| Formula | Symmetry | Theory | Remark | Result |
|---|---|---|---|---|
| hexagonal S₄TiW | No. 194 | r²SCAN+rVV10 | - | volumetric mass density 5.40 g/cc; energy above the lowest-energy combination of other phases 36 meV per atom; cohesion energy 5.45 eV atom⁻¹; total density of states (TDOS) at EF 0.15 per eV per atom |
| triclinic Mg₃O₅Ru | No. 2 | r2SCAN meta-GGA | - | maximum local moment m_max 1.13 Bohr magnetons; saturation magnetic polarisation Js 0.00 T; energy change from FM to the most stable non-FM ordering -5 meV per magnetic atom |
| Fe3CuAl2 | Amm2 | DFT (PBEsol) | - | calculated E_gap 0.00 eV |
| LiGaP4O12 | Pbcn | r²SCAN+rVV10 | - | bulk modulus B 44 GPa |
| orthorhombic DyO₄V₂ | No. 70 | r²SCAN+U | 4f moments left out | total magnetic moment per atom 0.00 μB/atom |
| monoclinic NpPd₂Sb | No. 8 | r²SCAN+rVV10 | - | total magnetic moment per atom 0.00 μB/atom |
| monoclinic AlLaO₅Zr | No. 14 | r2SCAN meta-GGA | - | total magnetic moment per atom 0.00 μB/atom |
| orthorhombic FeN₂Y | No. 62 | r2SCAN meta-GGA | - | total magnetic moment per atom 0.00 μB/atom |